First-principles data

pristine Al(111), ordered monolayer of C6H6O (R-OH → RO* + ½ H2, R = phenyl), 1-molecule cell, 3.63 molecules/nm² by BEEF-vdW on rev-vdW-DF2 geometries (remark: not checked against measurements; a thicker slab binds a little more weakly) -> per-molecule reaction energy ΔEr (from the uncoated surface and gaseous reactant, ΔEr < 0 favorable) -1.18 eV
pristine Ta(110), ordered monolayer of the phosphonic acid C11H25O3P (R-PO(OH)2 → RPO3H* + ½ H2, R = undecyl), 2-molecule cell, 3.72 molecules/nm² by rev-vdW-DF2 (remark: not checked against measurements) -> per-molecule reaction energy ΔEr (from the uncoated surface and gaseous reactant, ΔEr < 0 favorable) -3.96 eV, grafting energy per unit area from the vapour onto the ungrafted surface (negative = favourable) -14.7 eV/nm², surface work function prior to functionalisation 5.02 eV